We ran DFT-r2SCAN on orthorhombic Fe5Ni3 in #65 and found that its net magnetization is 2.02 μB per atom. In the lab, Fe0.625Ni0.375 (alloy) shows a saturation moment per atom of 1.914 μB (2 K, mean moment, mainly fcc). We ran DFT-r2SCAN on triclinic BiMoO4 in #2 and found that its net magnetization is 0.00 μB per atom.